Within DFT (PBEsol), BiHg$_2$I [P3m1] is found to have a density of states N(E) averaged over approximately E$_F$ ± 0.2 eV of 0.435 states/eV per atom and a mean magnitude of the group velocity on the Fermi surface of 6.120 10⁵ m/s.

RuMoSe$_2$Te$_2$ [P2/m] was studied in DFT (PBE), where its density of states N(E) averaged over approximately E$_F$ ± 0.2 eV equals 0.466 states/eV per atom.

TiHf$_4$CN$_4$ [R3m] was studied in r2SCAN meta-GGA, where its density of states N(E) averaged over approximately E$_F$ ± 0.2 eV equals 0.297 states/eV per atom.

WAs$_2$ [C2/m] (biaxial ε$_∥$ = -1.6%, (010) plane) was studied in r2SCAN meta-GGA, where its density of states N(E) averaged over approximately E$_F$ ± 0.2 eV equals 0.383 states/eV per atom.

Within PBE+D3, PbSiBi$_2$ [R3m] is found to have a density of states N(E) averaged over approximately E$_F$ ± 0.2 eV of 0.416 states/eV per atom.

Within DFT (PBE), NbW$_2$C$_3$ [Immm] is found to have a density of states N(E) averaged over approximately E$_F$ ± 0.2 eV of 0.453 states/eV per atom.

TiTaSi$_2$ [Pmmm] was studied in DFT (PBEsol), where its density of states N(E) averaged over approximately E$_F$ ± 0.2 eV equals 0.546 states/eV per atom and its mean magnitude of the group velocity on the Fermi surface equals 5.010 10⁵ m/s.

Ni3Au [Fm-3m] was studied in r2SCAN+rVV10, where its density of states N(E) averaged over approximately E$_F$ ± 0.2 eV equals 1.038 states/eV per atom, its mean magnitude of the group velocity on the Fermi surface equals 3.087 10⁵ m/s, its spin polarization P close to the Fermi level equals -69.17 % and its maximum atom-resolved spin moment equals 0.716 Bohr magnetons.